Computed values

Ho2NiAgSb2 (holmium nickel silver antimonide) (P-4m2), (001) slab
functional: learned potential, on a structure that it relaxed and DFT didn't
CH3 adsorption energy from a machine learning potential (structure relaxed with that potential, not DFT): -0.10 eV